α-cristobalite SiO2(101) with 4.9 single silanols per nm², band of the symmetric N-C stretch of CH2 bonded to C and N (mixed with the rock of CH3 bonded to C; C-C stretch of CH3 bonded to C; one mode per cell) at the reacting site after the step O-H* + Hf(NEt2)4 → O-Hf(NEt2)3* + HNEt2, 1.6 nm² cell by PBEsol (remark: such values missed their lab check in r2SCAN+rVV10; the product may have lower forms) => band position (harmonic approximation) 839 cm⁻¹
amorphous Si3N4 with 4.3 NH2 and 4.3 NH per nm², band of the N-H stretch of weakly hydrogen-bonded NH bonded to Hf and two Si (one mode per cell) at the reacting site after the step N-H* + Hf(NMe2)4 → N-Hf(NMe2)3* + HNMe2, 1.2 nm² cell by rev-vdW-DF2 (remark: such values missed their lab check in r2SCAN+rVV10; one small patch, and a learned potential made the glass; the product may have lower forms) => band position (harmonic approximation) 3166 cm⁻¹
clean 2×1-reconstructed Si(001) surface, band of the wag of GeH2 bonded to C and Si (mixed with the rock of CH3 bonded to Ge; one mode per cell) at the reacting site after the step GeH3CH3(g) → GeH2CH3* + H* (at the two atoms of one dimer (bare Si and bare Si)), cell area 2.4 nm² by PBEsol (remark: the product may have lower forms) => band position (harmonic approximation) 623 cm⁻¹